First-principles data

[evGW0] TlAsSe3 in P21, No. 4: theoretical E_gap = 1.93 eV
[HSE06] LiPr2(CN2)2F3 in C2/c, No. 15 (remark: 4f levels left out): theoretical E_gap = 4.97 eV